Computed values

Compound, Case, Theory, Shortest bond length from In to the ligand's ring N [Å], Longest bond length from In to the ligand's ring N [Å], In–OH bond length [Å], Shortest bond distance between indium and an aqua ligand [Å], Longest In–OH2 bond length [Å]
aqueous [In(CH2N5)(CH3N5)(OH)(H2O)3]⁺, "octahedral, singlet, ligand bound by 2 ring N, protonated at ring N; ligand, in any protonation state: 5-aminotetrazolate", B3LYP-D4/C-PCM with no outer waters, 2.200, 2.250, 2.064, 2.273, 2.298